DFT results

(110)-oriented Ni2SiO4 surface (Fd-3m, cubic), a half-occupied layer of NiO2 termination above NiSiO2 / r²SCAN+U / outward shift δz of outer O atoms with respect to mid-slab: -0.06 Å / outward shift δz of outer Ni atoms with respect to mid-slab: -0.02 Å
SrBiO3 (C2/c), O vacancy, site 8f at 0.18 0.03 0.37, in equilibrium with the phases into which the crystal would decompose / r²SCAN with HSE06 band edges (remark: further charges may be stable) / charge-state 0 formation energy (E_F at the VB maximum): 1.26 eV / charge-state -1 formation energy (E_F at the VB maximum): 2.52 eV / charge-state -2 formation energy (E_F at the VB maximum): 3.59 eV
(110)-oriented SrRu4Sb12 surface (Im-3, cubic), Sb termination above 2 Sb / r2SCAN meta-GGA / work function φ: 4.40 eV
Mn3Nb(PO4)4 (P1), (01-1) surface, ending in half a plane of O over Mn, from the bulk band edges / HSE06 hybrid DFT / ionization potential: 5.44 eV
(0001)-oriented ordered Sn0.5Ge0.5Te surface (R-3m, rhombohedral), a half-occupied layer of Sn termination above Te, from the bulk band edges / HSE06 hybrid DFT / ionization potential: 4.04 eV
(0001)-oriented Ag3NSeO3 surface (R3c, rhombohedral), a half-occupied layer of Ag termination above Se, from the bulk band edges / r2SCAN meta-GGA / electron affinity (EA): 4.65 eV
(021)-oriented Sr3In2Ge surface (Cmcm, orthorhombic), In termination above Sr and In / r2SCAN meta-GGA / direction-averaged surface stress (tensile positive): 0.5 N/m
ordered BeSn0.5Si0.5As2 (I-4, tetragonal), Li atom occupying a Be lattice site (Li_{Be}), 2c position, (x, y, z) = (0, 0.5, 0.25) / HSE06 hybrid DFT / (-/0) level relative to the valence band maximum: 0.03 eV / (-/0) level's depth below the conduction band minimum: 1.28 eV
CoSn (P6/mmm), Co migration by the vacancy mechanism, path: the easiest / r²SCAN on a learned potential's paths / migration barrier: 1.66 eV
α-Al2O3 (R-3c, rhombohedral), complex formed by an O vacancy defect and an interstitial H atom (Vac_{O}–H_{i}) / PBE0 / (3-/-) level relative to the valence band maximum: 8.19 eV
ferroelectric LiNbO3, W atom occupying a Nb lattice site (W_{Nb}) / HSE06 hybrid DFT / no-phonon line energy for hole trapping by the defect in charge state 0: 4.17 eV / relaxation energy for hole capture in charge state 0: 1.02 eV / mean phonon energy ħω for hole capture at q = 0: 86 meV / lower bound on the Huang–Rhys factor S for hole capture in charge state 0: 11.8 / classical barrier for nonradiative hole capture in charge state 0: 2.45 eV / vertical emission energy for radiative hole capture by the 0 state: 3.15 eV
sellaite (MgF2), S atom occupying a F lattice site (S_{F}) / r²SCAN with HSE06 band edges (remark: further charges may be stable) / number of unpaired electrons per defect of charge +3: 0.00 / number of unpaired electrons per defect of charge +1: 2 / number of unpaired electrons per defect of charge 0: 1 / number of unpaired electrons per defect of charge -1: 0.00
ZrIr3B4 (P63/m, hexagonal), B–Ir antisite pair, charge: 0 / r2SCAN meta-GGA / formation energy of a close antisite pair: 1.25 eV
(100)-oriented CuC4N2H4Cl2 surface (C2/m, monoclinic), 2 H termination above Cl / r²SCAN+rVV10 / surface energy γ: 0.18 J m-2
4H-SiC, complex formed by a Ga atom occupying a Si lattice site and a native C interstitial (Ga_{Si}–C_{i}) / r2SCAN meta-GGA / (0/+) level relative to the valence band maximum: 1.23 eV / (-/0) level relative to the valence band maximum: 1.68 eV
BAs, Si hopping between interstitial positions, zinc-blende, q = 0 / RPA+ on HSE06's orbitals (remark: this method missed its lab check) / three-dimensional diffusion barrier: 1.95 eV